Relaxed structures from a DFT study of the etch step *Ga + *AsH + HCl(g) + H2O(g) → *Ga-Cl + *AsH-H + H2O(g) (HCl splitting its H-Cl bond over Ga and AsH, with H2O as the proton's relay) on GaAs(110), with one OH on each top Ga and one H on each top As

They can include metastable forms and reference structures, such as a clean host or a free molecule. Learned potentials proposed many of the starting structures, and made any amorphous part.

A slab (As30ClGa30H27O13), relaxed in r2SCAN+rVV10 with the first 42 atoms held:
101
Lattice="11.9803 0 0 0 11.2952 0 0 0 27.5" pbc="T T F"
H 0.693 4.458 6.005
H 4.683 4.457 6.003
H 8.671 4.458 6
H 0.688 10.106 6.002
H 4.677 10.106 6
H 8.676 10.107 6.001
O 3.862 4.509 6.504
O 7.853 4.507 6.505
O 11.853 4.505 6.507
O 3.858 10.156 6.504
O 7.857 10.155 6.505
O 11.848 10.156 6.504
H 2.028 2.266 6.864
H 6.022 2.264 6.863
H 10.014 2.266 6.864
H 2.027 7.912 6.863
H 6.022 7.912 6.863
H 10.016 7.911 6.863
Ga 0.007 5.607 7.942
Ga 4 5.609 7.94
Ga 7.993 5.608 7.94
Ga 0.006 11.257 7.94
Ga 3.999 11.257 7.94
Ga 7.994 11.256 7.94
As 2.003 1.36 8.065
As 5.997 1.359 8.065
As 9.991 1.36 8.066
As 2.004 7.007 8.065
As 5.997 7.007 8.065
As 9.991 7.006 8.065
Ga 1.995 2.848 10.015
Ga 5.989 2.847 10.014
Ga 9.982 2.848 10.015
As 0 4.254 9.992
As 3.993 4.253 9.988
As 7.986 4.253 9.988
Ga 1.995 8.495 10.015
Ga 5.989 8.495 10.014
Ga 9.983 8.493 10.014
As -0.001 9.901 9.988
As 3.993 9.901 9.988
As 7.987 9.9 9.988
Ga 3.988 0.007 11.988
Ga 7.998 0.003 11.993
As 1.99 1.409 11.988
As 5.993 1.415 11.987
As 9.988 1.414 11.998
Ga 11.976 5.647 11.994
Ga 3.983 5.66 11.988
Ga 7.997 5.655 11.988
As 1.989 7.069 12
As 5.992 7.064 11.986
As 9.986 7.069 11.998
Ga 11.976 11.279 12.006
Ga 5.99 2.909 13.917
Ga 6.002 8.531 13.935
Ga 1.998 2.833 13.966
Ga 9.966 2.817 13.999
As 11.972 4.22 13.977
As 3.975 4.272 13.994
As 8.002 4.273 13.995
Ga 1.997 8.469 14.006
Ga 9.98 8.458 14.01
As 3.986 9.9 13.99
As 8.005 9.91 14.006
As 11.974 9.872 14.017
As 1.991 1.348 15.918
As 5.995 1.455 15.854
As 6.001 7.071 15.869
Ga 4.043 0.032 15.973
Ga 7.929 0.001 16.04
As 9.98 1.331 15.969
Ga 0.02 5.533 16.025
As 9.987 6.94 15.961
As 2.012 6.962 15.959
Ga 4.066 5.617 16.057
Ga 7.933 5.601 16.071
Ga 0.01 11.217 16.064
H 1.979 2.262 17.113
H 5.959 2.328 17.076
H 1.962 7.887 17.147
H 6.006 7.965 17.079
H 9.984 2.261 17.151
H 10.045 7.86 17.154
O 0.099 4.232 17.285
O 7.758 4.511 17.497
O 4.536 4.614 17.491
O 0.026 10.077 17.467
O 4.19 10.306 17.511
O 7.474 10.267 17.477
H 6.829 4.489 17.77
H 5.119 10.249 17.782
H 3.86 4.054 17.895
H 8.218 9.988 18.019
H 0.67 10.367 18.13
H 0.13 4.536 18.197
H 3.125 10.698 18.577
O 2.347 11.033 19.139
H 2.617 1.222 19.396
Cl 2.876 2.544 19.645
H 2.414 10.589 19.991

A slab (As30ClGa30H25O12), relaxed in r2SCAN+rVV10 with the first 42 atoms held:
98
Lattice="11.9803 0 0 0 11.2952 0 0 0 27.5" pbc="T T F"
H 0.693 4.458 6.005
H 4.683 4.457 6.003
H 8.671 4.458 6
H 0.688 10.106 6.002
H 4.677 10.106 6
H 8.676 10.107 6.001
O 3.862 4.509 6.504
O 7.853 4.507 6.505
O 11.853 4.505 6.507
O 3.858 10.156 6.504
O 7.857 10.155 6.505
O 11.848 10.156 6.504
H 2.028 2.266 6.864
H 6.022 2.264 6.863
H 10.014 2.266 6.864
H 2.027 7.912 6.863
H 6.022 7.912 6.863
H 10.016 7.911 6.863
Ga 0.007 5.607 7.942
Ga 4 5.609 7.94
Ga 7.993 5.608 7.94
Ga 0.006 11.257 7.94
Ga 3.999 11.257 7.94
Ga 7.994 11.256 7.94
As 2.003 1.36 8.065
As 5.997 1.359 8.065
As 9.991 1.36 8.066
As 2.004 7.007 8.065
As 5.997 7.007 8.065
As 9.991 7.006 8.065
Ga 1.995 2.848 10.015
Ga 5.989 2.847 10.014
Ga 9.982 2.848 10.015
As 0 4.254 9.992
As 3.993 4.253 9.988
As 7.986 4.253 9.988
Ga 1.995 8.495 10.015
Ga 5.989 8.495 10.014
Ga 9.983 8.493 10.014
As -0.001 9.901 9.988
As 3.993 9.901 9.988
As 7.987 9.9 9.988
As 1.999 1.396 11.997
As 5.998 1.404 11.994
As 9.985 1.395 11.973
Ga 3.986 5.666 11.97
Ga 7.991 5.661 11.977
Ga 11.964 5.689 11.97
As 1.996 7.084 12.002
As 5.992 7.053 11.981
As 9.974 7.095 11.995
Ga 0.003 11.286 11.995
Ga 4.011 11.283 12.027
Ga 7.988 11.274 12.016
Ga 9.973 2.826 13.938
Ga 1.943 2.901 13.906
Ga 5.976 2.857 13.947
As 3.966 4.229 13.932
As 7.989 4.236 13.944
As 11.928 4.293 13.949
Ga 6.035 8.413 14.005
Ga 2 8.47 14.022
Ga 9.983 8.545 13.968
As 4.029 9.84 14.047
As 0.032 9.913 14.018
As 7.969 9.911 14.049
As 9.873 1.352 15.854
As 5.974 6.815 15.91
As 1.975 6.936 15.935
As 9.947 7.056 15.89
Ga 11.875 0.003 16.037
As 6.035 1.503 15.976
Ga 3.94 5.483 16.008
Ga 8.047 5.54 16.005
Ga 11.899 5.625 16.021
As 1.623 1.768 16.056
Ga 4.625 10.832 16.201
Ga 7.894 11.064 16.268
O 6.208 9.941 16.746
H 2.932 1.574 16.759
H 1.018 2.858 16.912
H 10.002 2.289 17.028
H 5.775 2.428 17.135
H 9.91 7.933 17.112
H 5.946 7.607 17.181
H 2.005 7.817 17.155
O 3.954 4.308 17.394
O 8.43 4.492 17.441
O 11.898 4.559 17.494
O 11.677 10.248 17.504
H 6.282 9.699 17.677
O 8.619 10.217 17.699
H 10.999 4.438 17.827
H 9.565 10.368 17.836
Cl 3.265 10.333 17.854
H 7.663 4.245 17.966
H 3.242 4.465 18.023
H 0.516 10.131 17.996

A slab (As30ClGa30H25O12), relaxed in r2SCAN+rVV10 with the first 42 atoms held:
98
Lattice="11.9803 0 0 0 11.2952 0 0 0 27.5" pbc="T T F"
H 0.693 4.458 6.005
H 4.683 4.457 6.003
H 8.671 4.458 6
H 0.688 10.106 6.002
H 4.677 10.106 6
H 8.676 10.107 6.001
O 3.862 4.509 6.504
O 7.853 4.507 6.505
O 11.853 4.505 6.507
O 3.858 10.156 6.504
O 7.857 10.155 6.505
O 11.848 10.156 6.504
H 2.028 2.266 6.864
H 6.022 2.264 6.863
H 10.014 2.266 6.864
H 2.027 7.912 6.863
H 6.022 7.912 6.863
H 10.016 7.911 6.863
Ga 0.007 5.607 7.942
Ga 4 5.609 7.94
Ga 7.993 5.608 7.94
Ga 0.006 11.257 7.94
Ga 3.999 11.257 7.94
Ga 7.994 11.256 7.94
As 2.003 1.36 8.065
As 5.997 1.359 8.065
As 9.991 1.36 8.066
As 2.004 7.007 8.065
As 5.997 7.007 8.065
As 9.991 7.006 8.065
Ga 1.995 2.848 10.015
Ga 5.989 2.847 10.014
Ga 9.982 2.848 10.015
As 0 4.254 9.992
As 3.993 4.253 9.988
As 7.986 4.253 9.988
Ga 1.995 8.495 10.015
Ga 5.989 8.495 10.014
Ga 9.983 8.493 10.014
As -0.001 9.901 9.988
As 3.993 9.901 9.988
As 7.987 9.9 9.988
As 1.997 1.394 11.992
As 5.999 1.406 11.996
As 9.985 1.394 11.972
Ga 3.986 5.664 11.973
Ga 7.991 5.661 11.975
Ga 11.966 5.69 11.971
As 1.999 7.085 12.003
As 5.991 7.055 11.98
As 9.974 7.092 11.995
Ga 0 11.282 11.996
Ga 4.011 11.287 12.026
Ga 7.989 11.274 12.016
Ga 9.972 2.821 13.938
Ga 1.952 2.893 13.901
As 3.969 4.23 13.939
As 7.994 4.238 13.942
As 11.933 4.281 13.946
Ga 5.983 2.86 13.95
Ga 6.025 8.431 13.992
Ga 1.999 8.476 14.021
Ga 9.974 8.526 13.979
As 0.023 9.902 14.015
As 7.974 9.909 14.047
As 4.024 9.858 14.055
As 9.888 1.355 15.859
As 5.98 6.841 15.888
As 1.988 6.939 15.927
As 9.949 7.027 15.905
As 6.059 1.498 15.972
As 1.645 1.75 16.042
Ga 3.966 5.497 16.011
Ga 8.022 5.53 16.012
Ga 11.922 5.611 16.001
Ga 11.886 11.291 16.029
Ga 4.635 10.839 16.217
Ga 7.902 11.062 16.265
H 2.96 1.56 16.733
O 6.215 9.943 16.758
H 1.053 2.846 16.895
H 10.069 2.293 17.026
H 2.008 7.819 17.149
H 9.928 7.914 17.12
H 5.908 2.417 17.151
H 5.958 7.623 17.164
O 3.815 4.383 17.435
O 11.768 4.475 17.426
O 7.972 4.447 17.462
O 11.701 10.241 17.499
H 6.291 9.701 17.689
O 8.638 10.205 17.684
H 8.847 4.329 17.849
H 9.583 10.363 17.821
Cl 3.276 10.331 17.87
H 4.587 4.415 18.008
H 0.54 10.155 17.998
H 0.3 4.764 18.188

A slab (As30ClGa30H25O12), relaxed in r2SCAN+rVV10 with the first 42 atoms held:
98
Lattice="11.9803 0 0 0 11.2952 0 0 0 27.5" pbc="T T F"
H 0.693 4.458 6.005
H 4.683 4.457 6.003
H 8.671 4.458 6
H 0.688 10.106 6.002
H 4.677 10.106 6
H 8.676 10.107 6.001
O 3.862 4.509 6.504
O 7.853 4.507 6.505
O 11.853 4.505 6.507
O 3.858 10.156 6.504
O 7.857 10.155 6.505
O 11.848 10.156 6.504
H 2.028 2.266 6.864
H 6.022 2.264 6.863
H 10.014 2.266 6.864
H 2.027 7.912 6.863
H 6.022 7.912 6.863
H 10.016 7.911 6.863
Ga 0.007 5.607 7.942
Ga 4 5.609 7.94
Ga 7.993 5.608 7.94
Ga 0.006 11.257 7.94
Ga 3.999 11.257 7.94
Ga 7.994 11.256 7.94
As 2.003 1.36 8.065
As 5.997 1.359 8.065
As 9.991 1.36 8.066
As 2.004 7.007 8.065
As 5.997 7.007 8.065
As 9.991 7.006 8.065
Ga 1.995 2.848 10.015
Ga 5.989 2.847 10.014
Ga 9.982 2.848 10.015
As 0 4.254 9.992
As 3.993 4.253 9.988
As 7.986 4.253 9.988
Ga 1.995 8.495 10.015
Ga 5.989 8.495 10.014
Ga 9.983 8.493 10.014
As -0.001 9.901 9.988
As 3.993 9.901 9.988
As 7.987 9.9 9.988
Ga 11.953 0.056 11.944
Ga 4.016 0.048 11.955
As 1.997 1.426 11.99
As 6.014 1.434 11.98
As 9.953 1.434 11.99
Ga -0.001 5.617 12.04
Ga 3.989 5.632 12.026
Ga 7.991 5.63 11.998
As 1.993 7.046 12.014
As 5.987 7.036 11.982
As 9.99 7.034 11.977
Ga 7.986 11.276 12.001
Ga 1.997 8.659 13.838
Ga 5.951 8.47 13.944
Ga 10.024 8.469 13.934
As 4.031 9.957 13.931
As 11.944 9.952 13.904
Ga 1.998 2.774 14.027
Ga 9.961 2.816 14.006
Ga 6.011 2.869 13.953
As 7.997 4.284 14.027
As 7.989 9.822 13.972
As 0.003 4.197 14.068
As 3.978 4.219 14.055
As 6.032 1.34 15.834
As 2.003 1.215 15.949
As 9.945 1.284 15.922
As 5.894 7.038 15.934
As 10.065 7.038 15.922
Cl 1.983 7.911 15.944
Ga 7.979 5.736 16.038
Ga 4.08 11.202 16.05
Ga 7.961 11.178 15.998
Ga 11.917 11.179 16.02
Ga 11.685 5.219 16.302
Ga 4.223 5.273 16.279
H 6.106 2.207 17.057
H 9.98 2.171 17.132
H 5.919 7.95 17.127
H 10.065 7.964 17.108
H 1.97 2.097 17.173
As 1.975 5.296 17.362
O 7.637 10.125 17.447
O 11.675 10.096 17.447
O 10.918 4.124 17.514
O 5.206 4.266 17.468
O 8.132 4.689 17.512
H 0.423 9.471 17.533
O 4.294 10.156 17.504
H 9.968 4.299 17.656
H 7.248 4.398 17.786
H 5.216 10.186 17.793
H 8.41 9.996 18.005
H 4.66 3.765 18.081
H 1.987 4.106 18.299
H 1.997 6.357 18.422

A slab (As30ClGa30H25O12), relaxed in r2SCAN+rVV10 with the first 42 atoms held:
98
Lattice="11.9803 0 0 0 11.2952 0 0 0 27.5" pbc="T T F"
H 0.693 4.458 6.005
H 4.683 4.457 6.003
H 8.671 4.458 6
H 0.688 10.106 6.002
H 4.677 10.106 6
H 8.676 10.107 6.001
O 3.862 4.509 6.504
O 7.853 4.507 6.505
O 11.853 4.505 6.507
O 3.858 10.156 6.504
O 7.857 10.155 6.505
O 11.848 10.156 6.504
H 2.028 2.266 6.864
H 6.022 2.264 6.863
H 10.014 2.266 6.864
H 2.027 7.912 6.863
H 6.022 7.912 6.863
H 10.016 7.911 6.863
Ga 0.007 5.607 7.942
Ga 4 5.609 7.94
Ga 7.993 5.608 7.94
Ga 0.006 11.257 7.94
Ga 3.999 11.257 7.94
Ga 7.994 11.256 7.94
As 2.003 1.36 8.065
As 5.997 1.359 8.065
As 9.991 1.36 8.066
As 2.004 7.007 8.065
As 5.997 7.007 8.065
As 9.991 7.006 8.065
Ga 1.995 2.848 10.015
Ga 5.989 2.847 10.014
Ga 9.982 2.848 10.015
As 0 4.254 9.992
As 3.993 4.253 9.988
As 7.986 4.253 9.988
Ga 1.995 8.495 10.015
Ga 5.989 8.495 10.014
Ga 9.983 8.493 10.014
As -0.001 9.901 9.988
As 3.993 9.901 9.988
As 7.987 9.9 9.988
Ga 4.018 0.056 11.944
Ga 11.955 0.048 11.955
As 1.995 1.426 11.99
As 6.019 1.434 11.989
As 9.957 1.434 11.98
Ga 0.002 5.633 12.029
Ga 3.992 5.616 12.037
Ga 7.98 5.63 11.998
As 1.999 7.046 12.014
As 5.981 7.034 11.976
As 9.984 7.036 11.983
Ga 7.986 11.276 12
Ga 1.994 8.659 13.837
Ga 5.948 8.468 13.934
Ga 10.021 8.47 13.944
As 4.028 9.952 13.904
As 11.94 9.957 13.932
Ga 1.993 2.775 14.027
Ga 6.011 2.816 14.006
Ga 9.961 2.869 13.954
As 7.975 4.284 14.027
As 7.983 9.822 13.972
As 0.013 4.219 14.056
As 3.989 4.197 14.067
As 9.938 1.339 15.834
As 1.988 1.216 15.949
As 6.026 1.283 15.922
As 5.906 7.038 15.922
As 10.077 7.038 15.934
Cl 2.008 7.909 15.944
Ga 7.991 5.736 16.038
Ga 4.053 11.179 16.02
Ga 8.009 11.176 15.998
Ga 11.892 11.203 16.049
Ga 4.285 5.219 16.302
Ga 11.748 5.273 16.28
H 5.993 2.17 17.132
H 9.866 2.207 17.056
H 10.051 7.95 17.128
H 5.909 7.965 17.108
H 2.021 2.097 17.172
As 2.016 5.296 17.362
O 4.293 10.098 17.449
O 8.332 10.117 17.443
O 5.052 4.124 17.515
O 10.764 4.265 17.469
O 7.839 4.688 17.511
H 3.564 9.474 17.535
O 11.679 10.157 17.504
H 6.002 4.298 17.655
H 8.722 4.398 17.786
H 10.756 10.184 17.792
H 7.565 10.012 18.016
H 11.31 3.767 18.085
H 2.005 4.106 18.301
H 1.996 6.357 18.422

A slab (As30ClGa30H25O12), relaxed in r2SCAN+rVV10 with the first 42 atoms held:
98
Lattice="11.9803 0 0 0 11.2952 0 0 0 27.5" pbc="T T F"
H 0.693 4.458 6.005
H 4.683 4.457 6.003
H 8.671 4.458 6
H 0.688 10.106 6.002
H 4.677 10.106 6
H 8.676 10.107 6.001
O 3.862 4.509 6.504
O 7.853 4.507 6.505
O 11.853 4.505 6.507
O 3.858 10.156 6.504
O 7.857 10.155 6.505
O 11.848 10.156 6.504
H 2.028 2.266 6.864
H 6.022 2.264 6.863
H 10.014 2.266 6.864
H 2.027 7.912 6.863
H 6.022 7.912 6.863
H 10.016 7.911 6.863
Ga 0.007 5.607 7.942
Ga 4 5.609 7.94
Ga 7.993 5.608 7.94
Ga 0.006 11.257 7.94
Ga 3.999 11.257 7.94
Ga 7.994 11.256 7.94
As 2.003 1.36 8.065
As 5.997 1.359 8.065
As 9.991 1.36 8.066
As 2.004 7.007 8.065
As 5.997 7.007 8.065
As 9.991 7.006 8.065
Ga 1.995 2.848 10.015
Ga 5.989 2.847 10.014
Ga 9.982 2.848 10.015
As 0 4.254 9.992
As 3.993 4.253 9.988
As 7.986 4.253 9.988
Ga 1.995 8.495 10.015
Ga 5.989 8.495 10.014
Ga 9.983 8.493 10.014
As -0.001 9.901 9.988
As 3.993 9.901 9.988
As 7.987 9.9 9.988
Ga 4.017 0.051 11.947
Ga 11.954 0.061 11.941
As 1.998 1.43 11.99
As 6.016 1.434 11.994
As 9.953 1.437 11.98
Ga 0.001 5.637 12.027
Ga 4.002 5.614 12.039
Ga 7.977 5.625 12.001
As 2.003 7.044 12.023
As 5.985 7.037 11.979
As 9.981 7.034 11.982
Ga 7.982 11.276 11.999
Ga 1.987 8.676 13.834
Ga 5.956 8.468 13.939
Ga 10.007 8.472 13.939
As 4.03 9.949 13.912
As 11.929 9.962 13.906
Ga 2.004 2.793 14.018
Ga 6.017 2.789 14.033
Ga 9.963 2.868 13.956
As 7.972 4.275 14.03
As 7.981 9.834 13.972
As 0.015 4.221 14.05
As 4.008 4.198 14.068
As 9.938 1.349 15.845
As 2.003 1.238 15.929
As 10.074 7.029 15.925
As 5.92 7.058 15.941
As 6.049 1.247 15.954
Ga 7.987 5.729 16.038
Cl 1.922 7.966 15.985
Ga 8.041 11.137 16.039
Ga 4.055 11.175 16.032
Ga 11.898 11.239 15.995
Ga 4.305 5.233 16.299
Ga 11.75 5.268 16.274
H 9.905 2.228 17.06
H 10.044 7.935 17.123
H 5.958 7.986 17.125
H 2.009 2.111 17.158
H 6.008 2.139 17.16
As 2.027 5.303 17.347
H 3.497 9.364 17.367
O 8.272 10.014 17.432
O 4.153 10.066 17.449
O 11.537 10.205 17.443
O 5.054 4.116 17.499
O 10.777 4.27 17.479
O 7.84 4.672 17.505
H 0.213 9.51 17.561
H 6.002 4.287 17.656
H 9.191 10.059 17.731
H 8.723 4.395 17.792
H 11.326 3.79 18.106
H 2.03 4.098 18.264
H 2.006 6.342 18.43

A slab (As30ClGa30H25O12), relaxed in r2SCAN+rVV10 with the first 42 atoms held:
98
Lattice="11.9803 0 0 0 11.2952 0 0 0 27.5" pbc="T T F"
H 0.693 4.458 6.005
H 4.683 4.457 6.003
H 8.671 4.458 6
H 0.688 10.106 6.002
H 4.677 10.106 6
H 8.676 10.107 6.001
O 3.862 4.509 6.504
O 7.853 4.507 6.505
O 11.853 4.505 6.507
O 3.858 10.156 6.504
O 7.857 10.155 6.505
O 11.848 10.156 6.504
H 2.028 2.266 6.864
H 6.022 2.264 6.863
H 10.014 2.266 6.864
H 2.027 7.912 6.863
H 6.022 7.912 6.863
H 10.016 7.911 6.863
Ga 0.007 5.607 7.942
Ga 4 5.609 7.94
Ga 7.993 5.608 7.94
Ga 0.006 11.257 7.94
Ga 3.999 11.257 7.94
Ga 7.994 11.256 7.94
As 2.003 1.36 8.065
As 5.997 1.359 8.065
As 9.991 1.36 8.066
As 2.004 7.007 8.065
As 5.997 7.007 8.065
As 9.991 7.006 8.065
Ga 1.995 2.848 10.015
Ga 5.989 2.847 10.014
Ga 9.982 2.848 10.015
As 0 4.254 9.992
As 3.993 4.253 9.988
As 7.986 4.253 9.988
Ga 1.995 8.495 10.015
Ga 5.989 8.495 10.014
Ga 9.983 8.493 10.014
As -0.001 9.901 9.988
As 3.993 9.901 9.988
As 7.987 9.9 9.988
Ga 4.015 0.055 11.944
Ga 11.955 0.064 11.938
As 1.997 1.432 11.988
As 6.015 1.437 11.997
As 9.952 1.44 11.985
Ga 0.001 5.633 12.026
Ga 4.002 5.613 12.036
Ga 7.978 5.622 12.008
As 2.003 7.04 12.016
As 5.985 7.036 11.981
As 9.981 7.032 11.98
Ga 7.982 11.28 11.998
Ga 1.99 8.667 13.826
Ga 5.956 8.481 13.932
Ga 10.01 8.484 13.925
As 4.025 9.952 13.908
As 11.938 9.959 13.895
Ga 1.998 2.79 14.02
Ga 6.004 2.783 14.043
Ga 9.981 2.856 13.976
As 0.017 4.227 14.049
As 7.974 4.256 14.042
As 7.984 9.841 13.972
As 4.001 4.198 14.064
As 1.998 1.236 15.932
As 9.954 1.339 15.869
As 10.088 7.044 15.907
As 5.893 7.064 15.931
As 6.047 1.23 15.958
Ga 7.987 5.767 15.982
Cl 1.934 7.937 15.966
Ga 8.052 11.136 16.047
Ga 4.042 11.17 16.033
Ga 11.904 11.221 15.99
Ga 4.26 5.236 16.296
Ga 11.73 5.233 16.293
H 10.007 2.192 17.102
H 5.949 7.999 17.11
H 10.025 7.958 17.099
H 1.985 2.103 17.163
H 6.004 2.106 17.175
As 2.006 5.269 17.366
H 3.481 9.357 17.363
O 4.147 10.049 17.441
O 8.265 9.997 17.432
O 11.551 10.161 17.422
O 5.085 4.134 17.471
O 10.91 4.165 17.503
H 6.049 4.26 17.502
H 9.946 4.29 17.527
O 7.993 4.645 17.456
H 0.233 9.47 17.528
H 9.177 10.051 17.749
H 2.015 4.079 18.294
H 7.978 5.134 18.287
H 2.004 6.331 18.425

A slab (As30ClGa30H25O12), relaxed in r2SCAN+rVV10 with the first 42 atoms held:
98
Lattice="11.9803 0 0 0 11.2952 0 0 0 27.5" pbc="T T F"
H 0.693 4.458 6.005
H 4.682 4.457 6.003
H 8.671 4.458 6
H 0.688 10.106 6.002
H 4.677 10.106 6
H 8.676 10.107 6.001
O 3.862 4.509 6.504
O 7.853 4.507 6.505
O 11.853 4.505 6.507
O 3.858 10.156 6.504
O 7.857 10.155 6.505
O 11.848 10.156 6.504
H 2.028 2.266 6.864
H 6.022 2.264 6.863
H 10.014 2.266 6.864
H 2.027 7.912 6.863
H 6.022 7.912 6.863
H 10.016 7.911 6.863
Ga 0.007 5.608 7.942
Ga 4 5.609 7.94
Ga 7.993 5.608 7.94
Ga 0.006 11.257 7.94
Ga 3.999 11.257 7.94
Ga 7.994 11.256 7.94
As 2.003 1.36 8.065
As 5.998 1.359 8.064
As 9.991 1.36 8.066
As 2.004 7.007 8.065
As 5.997 7.007 8.065
As 9.991 7.006 8.065
Ga 1.995 2.848 10.015
Ga 5.989 2.847 10.014
Ga 9.982 2.848 10.015
As 0 4.254 9.992
As 3.993 4.253 9.988
As 7.986 4.253 9.988
Ga 1.995 8.494 10.015
Ga 5.989 8.495 10.014
Ga 9.983 8.494 10.014
As -0.001 9.901 9.988
As 3.993 9.901 9.988
As 7.987 9.9 9.988
Ga 3.983 -0.001 12.013
Ga 7.966 0.004 12.005
Ga 11.978 0.001 11.986
As 1.995 1.411 11.992
As 5.981 1.43 12.034
As 9.974 1.402 11.978
Ga 11.969 5.629 12.007
Ga 3.996 5.66 11.975
Ga 8.024 5.69 11.955
As 1.979 7.031 11.961
As 6.001 7.056 11.982
As 10.001 7.11 12.01
Ga 6.053 2.966 13.948
As 8.076 4.317 13.941
Ga 2.052 2.804 13.992
Ga 10.001 2.794 13.976
As 0.02 4.188 13.992
As 4.003 4.262 13.967
Ga 1.912 8.403 13.954
Ga 5.993 8.441 13.987
Ga 9.953 8.612 13.961
As 3.938 9.761 13.958
As 0.015 9.929 13.997
As 7.905 9.955 14.05
As 2.17 1.28 15.938
As 9.937 1.299 15.887
As 1.944 6.894 15.901
As 5.999 6.941 15.94
As 10.006 7.119 15.863
Ga 0.016 0.021 16.043
Ga 3.986 5.554 16.029
Ga 11.878 5.578 15.996
Ga 8.081 5.669 16.006
As 6.466 2.038 16.179
Ga 3.874 10.76 16.158
Ga 7.705 11.2 16.193
O 5.682 10.547 16.623
H 7.226 3.146 16.894
H 5.195 1.993 16.98
H 10.066 2.282 17.026
H 1.908 7.799 17.098
H 6.018 7.844 17.143
H 10.059 7.96 17.107
H 2.23 2.167 17.156
O 3.901 4.344 17.383
O 8.232 4.64 17.499
O 11.428 4.614 17.474
O 11.724 10.249 17.484
H 5.768 10.287 17.551
H 9.167 4.529 17.734
O 8.117 10.221 17.657
H 0.185 4.176 17.911
H 0.569 10.008 17.92
H 9.049 10.289 17.897
Cl 3.079 9.815 18.008
H 4.324 4.648 18.192

A slab (As30ClGa30H27O13), relaxed in r2SCAN+rVV10 with the first 42 atoms held:
101
Lattice="11.9803 0 0 0 11.2952 0 0 0 27.5" pbc="T T F"
H 0.693 4.458 6.005
H 4.683 4.457 6.003
H 8.671 4.458 6
H 0.688 10.106 6.002
H 4.677 10.106 6
H 8.676 10.107 6.001
O 3.862 4.509 6.504
O 7.853 4.507 6.505
O 11.853 4.505 6.507
O 3.858 10.156 6.504
O 7.857 10.155 6.505
O 11.848 10.156 6.504
H 2.028 2.266 6.864
H 6.022 2.264 6.863
H 10.014 2.266 6.864
H 2.027 7.912 6.863
H 6.022 7.912 6.863
H 10.016 7.911 6.863
Ga 0.007 5.607 7.942
Ga 4 5.609 7.94
Ga 7.993 5.608 7.94
Ga 0.006 11.257 7.94
Ga 3.999 11.257 7.94
Ga 7.994 11.256 7.94
As 2.003 1.36 8.065
As 5.997 1.359 8.065
As 9.991 1.36 8.066
As 2.004 7.007 8.065
As 5.997 7.007 8.065
As 9.991 7.006 8.065
Ga 1.995 2.848 10.015
Ga 5.989 2.847 10.014
Ga 9.982 2.848 10.015
As 0 4.254 9.992
As 3.993 4.253 9.988
As 7.986 4.253 9.988
Ga 1.995 8.495 10.015
Ga 5.989 8.495 10.014
Ga 9.983 8.493 10.014
As -0.001 9.901 9.988
As 3.993 9.901 9.988
As 7.987 9.9 9.988
Ga 3.988 0.007 11.988
Ga 7.998 0.002 11.993
As 1.99 1.409 11.987
As 5.993 1.415 11.987
As 9.988 1.414 11.998
Ga 11.976 5.647 11.995
Ga 3.984 5.661 11.988
Ga 7.997 5.655 11.988
As 1.989 7.069 12
As 5.992 7.064 11.986
As 9.986 7.069 11.998
Ga 11.976 11.279 12.007
Ga 5.99 2.91 13.916
Ga 6.002 8.531 13.936
Ga 1.999 2.833 13.965
Ga 9.966 2.817 13.999
As 11.972 4.22 13.976
As 3.975 4.273 13.994
As 8.002 4.273 13.994
Ga 1.998 8.468 14.007
Ga 9.98 8.458 14.009
As 3.986 9.899 13.991
As 8.005 9.91 14.007
As 11.975 9.871 14.018
As 1.991 1.35 15.915
As 5.995 1.456 15.852
As 6.002 7.072 15.869
Ga 4.041 0.034 15.973
Ga 7.927 0.002 16.039
As 9.98 1.33 15.968
Ga 0.02 5.532 16.025
As 9.989 6.941 15.96
As 2.012 6.96 15.96
Ga 4.067 5.616 16.058
Ga 7.934 5.601 16.07
Ga 0.01 11.218 16.063
H 1.978 2.265 17.11
H 5.958 2.33 17.074
H 9.986 2.262 17.15
H 1.962 7.886 17.148
H 6.007 7.966 17.077
H 10.047 7.861 17.153
O 0.089 4.227 17.282
O 7.762 4.513 17.497
O 4.542 4.614 17.491
O 0.031 10.079 17.467
O 4.188 10.317 17.516
O 7.464 10.274 17.479
H 6.833 4.492 17.77
H 5.117 10.257 17.784
H 3.866 4.059 17.902
H 8.207 9.97 18.009
H 0.67 10.376 18.132
H 0.138 4.526 18.194
H 3.128 10.724 18.579
O 2.351 11.063 19.141
H 2.598 1.25 19.391
Cl 2.835 2.579 19.638
H 2.418 10.625 19.995
